First-principles data

La on Hf's site in a stack of monoclinic HfO2(010) between TiN(001) electrodes with 3.7 more O per nm², 5.9 Å from the electrode's outer plane at interface 1, in the monoclinic HfO2, at a site bonded to 7 O, 9.4×10¹³ per cm² by r²SCAN (remark: one site in one model; not checked against measurements) => formation energy at the electrode's Fermi level (against double hcp La and hcp Hf) 1.77 eV
Hf-for-Mo substitution in a metal-insulator-metal structure (Mo(110) electrodes, amorphous Al2O3, 6.2 excess O per nm²), in the electrode's outer plane at interface 1, at a site bonded to 6 Mo + 3 O, 8.9×10¹³ per cm² by PBEsol (remark: one site in one model; not checked against measurements) => formation energy at the electrode's Fermi level (against hcp Hf and bcc Mo) -2.57 eV